## KAc2NbO6 [C2/m]
r2SCAN meta-GGA results
density of states effective mass for electrons: 3.1 m_0
effective DOS N_c (T = 300 K): 1.4e+20 cm⁻³
energy separation to the next conduction band: 0.14 eV
hole effective mass m_h*: 5.4 m_0
hole density-of-states effective mass: 11 m_0
effective DOS N_v (T = 300 K): 9.2e+20 cm⁻³

## CsBiSnCl6 [P312]
r2SCAN+rVV10 results
density of states effective mass for electrons: 0.95 m_0
effective DOS N_c (T = 300 K): 2.3e+19 cm⁻³
energy separation to the next conduction band: 0.56 eV
hole effective mass m_h*: 17 m_0
hole density-of-states effective mass: 15 m_0
effective DOS N_v (T = 300 K): 1.4e+21 cm⁻³

## CuZn2AsO6 [C2/c]
r2SCAN meta-GGA results
density of states effective mass for electrons: 6.0 m_0
effective DOS N_c (T = 300 K): 3.7e+20 cm⁻³
energy separation to the next conduction band: 0.09 eV
hole effective mass m_h*: 10 m_0
hole density-of-states effective mass: 14 m_0
effective DOS N_v (T = 300 K): 1.3e+21 cm⁻³

## CsFe(CN)3 [Fm-3m]
r2SCAN meta-GGA results
density of states effective mass for electrons: 8.9 m_0
effective DOS N_c (T = 300 K): 6.7e+20 cm⁻³
energy separation to the next conduction band: 0.00 eV
hole effective mass m_h*: 1.9 m_0
hole density-of-states effective mass: 5.7 m_0
effective DOS N_v (T = 300 K): 3.4e+20 cm⁻³

## KPuSe4 [P4/nbm]
r2SCAN+rVV10 results
density of states effective mass for electrons: 10 m_0
effective DOS N_c (T = 300 K): 8.4e+20 cm⁻³
energy distance to the next-lowest conduction band with the same spin orientation: 0.00 eV
hole effective mass m_h*: 7.9 m_0
hole density-of-states effective mass: 10 m_0
effective DOS N_v (T = 300 K): 8.3e+20 cm⁻³

## Tl2Cr2GeSe6 [C2/m]
r2SCAN+rVV10 results
density of states effective mass for electrons: 2.3 m_0
effective DOS N_c (T = 300 K): 8.8e+19 cm⁻³
energy distance to the next-lowest conduction band with the same spin orientation: 0.09 eV
hole effective mass m_h*: 0.51 m_0
hole density-of-states effective mass: 1.2 m_0
effective DOS N_v (T = 300 K): 3.1e+19 cm⁻³

## La2MgCrO6 [C2/m]
r2SCAN+U results
density of states effective mass for electrons: 4.2 m_0
effective DOS N_c (T = 300 K): 2.1e+20 cm⁻³
energy distance to the next-lowest conduction band with the same spin orientation: 1.42 eV
hole effective mass m_h*: 3.7 m_0
hole density-of-states effective mass: 3.3 m_0
effective DOS N_v (T = 300 K): 1.5e+20 cm⁻³

## C8H18N2NiS2 [Pc]
r2SCAN+rVV10 results
density of states effective mass for electrons: 11 m_0
effective DOS N_c (T = 300 K): 9e+20 cm⁻³
energy separation to the next conduction band: 0.00 eV
hole effective mass m_h*: 31 m_0
hole density-of-states effective mass: 21 m_0
effective DOS N_v (T = 300 K): 2.4e+21 cm⁻³

## RbMnAuCl6 [C2]
r2SCAN+U+rVV10 results
density of states effective mass for electrons: 7.5 m_0
effective DOS N_c (T = 300 K): 5.2e+20 cm⁻³
energy distance to the next-lowest conduction band with the same spin orientation: 3.54 eV
energy of the opposite-spin conduction band minimum above the CBM: 0.01 eV
hole effective mass m_h*: 26 m_0
hole density-of-states effective mass: 14 m_0

## C9H8S3 [P212121]
r2SCAN+rVV10 results
density of states effective mass for electrons: 5.5 m_0
effective DOS N_c (T = 300 K): 3.2e+20 cm⁻³
energy separation to the next conduction band: 0.00 eV
hole effective mass m_h*: 19 m_0
hole density-of-states effective mass: 15 m_0
effective DOS N_v (T = 300 K): 1.5e+21 cm⁻³

## CaPaCl6 [R-3]
r2SCAN+rVV10 results
density of states effective mass for electrons: 6.4 m_0
effective DOS N_c (T = 300 K): 4.1e+20 cm⁻³
energy distance to the next-lowest conduction band with the same spin orientation: 0.00 eV
energy of the opposite-spin conduction band minimum above the CBM: 0.42 eV
hole density-of-states effective mass: 26 m_0
effective DOS N_v (T = 300 K): 3.4e+21 cm⁻³

## Fr3TcO3 [P21/m]
r2SCAN+rVV10 results
density of states effective mass for electrons: 1.0 m_0
effective DOS N_c (T = 300 K): 2.5e+19 cm⁻³
energy distance to the next-lowest conduction band with the same spin orientation: 0.09 eV
hole effective mass m_h*: 11 m_0
hole density-of-states effective mass: 9.6 m_0
effective DOS N_v (T = 300 K): 7.5e+20 cm⁻³

## Eu2GeI6 [P-31m]
r2SCAN+rVV10 results
density of states effective mass for electrons: 4.6 m_0
effective DOS N_c (T = 300 K): 2.4e+20 cm⁻³
energy distance to the next-lowest conduction band with the same spin orientation: 0.00 eV
energy of the opposite-spin conduction band minimum above the CBM: 0.02 eV
hole density-of-states effective mass: 25 m_0
effective DOS N_v (T = 300 K): 3.1e+21 cm⁻³

## Ba2MnNpS6 [C2/m]
r2SCAN meta-GGA results
density of states effective mass for electrons: 1.4 m_0
effective DOS N_c (T = 300 K): 4.1e+19 cm⁻³
energy distance to the next-lowest conduction band with the same spin orientation: 0.73 eV
energy of the opposite-spin conduction band minimum above the CBM: 1.12 eV
hole effective mass m_h*: 0.48 m_0
hole density-of-states effective mass: 0.71 m_0

## CsTlSnCl6 [P312]
r2SCAN+rVV10 results
density of states effective mass for electrons: 2.1 m_0
effective DOS N_c (T = 300 K): 7.9e+19 cm⁻³
energy separation to the next conduction band: 1.97 eV
hole effective mass m_h*: 7.4 m_0
hole density-of-states effective mass: 7.2 m_0
effective DOS N_v (T = 300 K): 4.9e+20 cm⁻³

## Rb3SbSe3 [P213]
r2SCAN+rVV10 results
density of states effective mass for electrons: 14 m_0
effective DOS N_c (T = 300 K): 1.3e+21 cm⁻³
energy separation to the next conduction band: 0.00 eV
hole effective mass m_h*: 11 m_0
hole density-of-states effective mass: 14 m_0
effective DOS N_v (T = 300 K): 1.3e+21 cm⁻³